Simulation summary

At the r2SCAN+rVV10 level, clean Si0.5Ge0.5(100)-p(2×2) with asymmetric dimers after uptake of 3.3 H/nm² (surface area of 1.23 nm² per cell) (remark: from a provisional projection; one random arrangement of the alloy) shows an average ICOHP of intact back bonds to Ge and Si before modification, for surface Si that bonds to 1 added H of -5.57 eV and a post-modification mean ICOHP of intact back-bonds to Ge and Si at surface Si sites with 1 added H of -5.29 eV.